First-principles data

| Compound | Space group | System | Functional | D(E) averaged from about 0.2 eV below to about 0.2 eV above EF [states/eV per atom] |
|---|---|---|---|---|
| RbO₂F₂(0 1 0) surface | No. 12 | slab thickness = 6.6 Å | HSE | 0.369 |